Simulation summary

| formula | system | theory | remark | net Bader charge of the carbon atom in the ground state [e] | net Bader charge of the core-ionized carbon atom, core-hole charge included [e] | gain in QTAIM electron population of the adsorbate due to the core hole (exaggerates the charge transfer) | full span of initial-state C 1s XPS shifts within the set of like atoms (highest − lowest) [eV] |
|---|---|---|---|---|---|---|---|
| amorphous SiO2 with 2.1 OSiMe3 and 2.1 OH per nm² | C atom (in C5H10O2; bonded to 3 H and C; one of 3 alike) of reacted tBuCOOH (turned into C6H13O2 (with CH3 from the slab, on Si)), coverage 0.69 per nm² | r2SCAN on r2SCAN+rVV10 geometries | one small patch, and a learned potential made the glass; the surface is metastable, as it has a lower form; other products may be lower | 0.00 | -1.09 | 0.11 | 0.15 |